[PW91] delta-WN(11-20) slab, 8.6 Å film: density of states within about 0.2 eV of the Fermi level = 0.521 states/eV per atom
[PBE+rVV10L] tetragonal NbW2CrP2(1 1 0) slab (P4mm, #99), 6.8 Å film (remark: doubtful): density of states within about 0.2 eV of the Fermi level = 0.626 states/eV per atom
[PBE] Mn2AlB2 MAB phase (Cmmm), (100) surface, 5.8 Å film: density of states within about 0.2 eV of the Fermi level = 0.632 states/eV per atom, spin polarisation near the Fermi level = 17.61 %, largest spin moment on one atom = 2.567 μB
[LDA] hexagonal ordered Sn0.5Ge0.5(0001) slab (P-6m2, #187), 14.1 Å film, hydrogen-capped: density of states within about 0.2 eV of the Fermi level = 0.021 states/eV per atom
[PBE] AuCuSnBi (P3m1), (11-20) surface, 8.9 Å film: density of states within about 0.2 eV of the Fermi level = 0.444 states/eV per atom
[PBE] Ba3Al3SiGe2 (R32), (10-10) surface, 8.7 Å film: density of states within about 0.2 eV of the Fermi level = 0.590 states/eV per atom
[PBE] delafossite PdCoO2 (R-3m), (11-20) surface, 4.2 Å film: density of states within about 0.2 eV of the Fermi level = 0.960 states/eV per atom
[PBE] FeAl (Pm-3m), (110) surface, 8.0 Å film: density of states within about 0.2 eV of the Fermi level = 0.903 states/eV per atom, spin polarisation near the Fermi level = -56.24 %, largest spin moment on one atom = 2.161 μB
[PBEsol] MoAlB MAB phase (Cmcm), (001) surface, 7.7 Å film: density of states within about 0.2 eV of the Fermi level = 0.499 states/eV per atom
[WC] orthorhombic InSb(0 1 0) slab (Pmmn, #59), 12.2 Å film: density of states within about 0.2 eV of the Fermi level = 0.569 states/eV per atom
[optB88-vdW] alpha-Zr (P63/mmc), (0001) surface, 7.7 Å film: density of states within about 0.2 eV of the Fermi level = 1.547 states/eV per atom
[RPBE] C54 TiSi2(0 1 0) slab (Fddd, #70), 10.2 Å film: density of states within about 0.2 eV of the Fermi level = 0.527 states/eV per atom